Simulation summary

1. BaY2Se4 (Pnma, No. 62): r2SCAN+rVV10 shifted to the HSE06 gap refractive index at long wavelengths 2.47, electronic permittivity 6.10, refractive index at 589 nm 2.65, birefringence at long wavelengths 0.049, birefringence at 589 nm 0.068, onset of direct absorption at 1 per μm 2.93 eV